First-principles data

Sc5NiAg4, slab model of the (110) surface, thickness: approx. 9 Å, indexing: ordered cell; BEEF-vdW; computed electronic band gap 0.0 eV
Ni2HfGe2 [P4/nmm]; DFT-r2SCAN; computed electronic band gap 0.0 eV
Pu2Pd2In(1 0 0) surface [P4/mbm], film thickness 3.7 Å; DFT-HSE06 (remark: not the ground state); computed electronic band gap 0.0 eV
Ba8Ca [I4/mmm], (100) surface, 19.1 Å film; HSE12s; computed electronic band gap 0.0 eV
Hf2CoNiGe4 [Pm]; DFT-HSE06; computed electronic band gap 0.0 eV
Zr4NiGe(1 0 0) surface [I422], film thickness 13.0 Å; HSEsol; computed electronic band gap 0.0 eV
Mg2Cu2HfSiO8 [C2/m]; DFT-HSE06; computed electronic band gap 2.5 eV
Zr2NiSi2 [C2/m], (010) surface, 5.8 Å film; DFT-HSE06; computed electronic band gap 0.0 eV
Sn4Se4S [Cm]; DFT-PBEsol; computed electronic band gap 0.0 eV
tetragonal silver tantalate; DFT-HSE06; computed electronic band gap 3.2 eV
Ga4BNP4(0 1 0) surface [Cm], film thickness 5.4 Å; r²SCAN+D3(BJ)-ATM; computed electronic band gap 0.7 eV
Ca2AgInSe4 [I-42m]; DFT-HSE06; computed electronic band gap 2.3 eV
CdIn2SnAs2P2 [Fmm2]; DFT-HSE06; computed electronic band gap 0.8 eV
Zr2GeSiO8 [C2]; HSE06@PBE; computed electronic band gap 6.4 eV
Hf2TiSnS8 [C2/m], freestanding sheet, 2-layer stack; HISS; computed electronic band gap 1.8 eV
Ti2MoSb [P4/mmm], (110) surface, 4.8 Å film; HISS; computed electronic band gap 0.0 eV
Li3Ag3Au5 [Cm]; DFT-PBEsol; computed electronic band gap 0.0 eV
SrAuAs(11-20) surface [P6_3/mmc], film thickness 6.7 Å; DFT-HSE06; computed electronic band gap 0.3 eV
In2Ga4Te5Se [Cm]; rVV10; computed electronic band gap 0.3 eV
Ni2Al5, slab model of the (001) surface, ca. 10 Å thick, outermost aluminum exchanged for indium; HISS; computed electronic band gap 0.0 eV
BaIrNiSi2(1 0 0) surface [I-4m2], film thickness 6.0 Å; DFT-PBEsol; computed electronic band gap 0.0 eV
Rb2PBr5, slab model of the (100) surface, thickness: approx. 12 Å, indexing: ordered cell; DFT-r2SCAN; computed electronic band gap 2.6 eV
Ag3Cu7 [Pmmm]; DFT-HSE06; computed electronic band gap 0.0 eV
ThCd2 [P6/mmm], (10-11) surface, 8.0 Å film; DFT-r2SCAN; computed electronic band gap 0.0 eV
Ta2AlC MAX phase; HSEsol+SOC; computed electronic band gap 0.0 eV [experiment: band gap = 0 eV (211 MAX phase, a metal, no gap)]
BaSnRhGe2 [Fmm2]; DFT-PBEsol; computed electronic band gap 0.0 eV
TiBrCl [Cm]; HSE06+D3; computed electronic band gap 1.2 eV
FrAuSe(1 0 0) surface [Cmcm], film thickness 10.9 Å; DFT-r2SCAN; computed electronic band gap 1.9 eV
Na2IrO4(0 0 1) surface [C2/m], film thickness 10.4 Å; TASK; computed electronic band gap 0.0 eV
V4W5(0 0 1) surface [C2/m], film thickness 19.5 Å; DFT-HSE06; computed electronic band gap 0.0 eV
In3Au [Fm-3m]; DFT-PBEsol; computed electronic band gap 0.0 eV
ZnHfN2 [P3m1], (11-20) surface, 8.1 Å film; HSE12; computed electronic band gap 3.4 eV